| Formula | Symmetry | Case | Theory | Result |
|---|---|---|---|---|
| In₂Te (indium telluride) | P3̄m1 | (0001)-oriented surface, d_slab = 5.5 Å | GGA-PBEsol | IP 4.42 eV |
| YZrBi | P4/nmm | (100) surface, 6.5 Å film | N12 | calculated VBM–CBM gap 0.00 eV |
| NiAg₈ intermetallic | I4/mmm | substitutional Au impurity at the Ag site (Au(Ag)) (next to 10 Ag and 2 Ni), 1/24 substitution | HSE | N(E) within ~0.4 eV of EF 0.229 states/eV per atom |
| D022 NbPd₃ | I4/mmm | substitutional Zn impurity at the Nb site (Zn(Nb)), 1/9 substitution | GGA-PBEsol | energy of substitution 0.50 eV |